First-principles data

KAg2InCl6 [R-3, no. 148] / PET-OMAD-S+D3(BJ) (machine-learned potential) / formation energy -1.08 eV per atom
BaRh2GeAs [I4mm, no. 107], +1.5% (001) biaxial strain / r²SCAN / strain component in the direction normal to (001) -1.715 %
Mn3ZnS2Te2 [Pm, no. 6] / r2SCAN+rVV10 / electron effective mass m* 1.35 m₀
ordered RbAuSe0.5Te0.25S0.25 [Imm2, no. 44], at p = 4 GPa / PBEsol / average high-frequency dielectric constant 6.135 / n_avg (long-wavelength limit, mean over directions) 2.477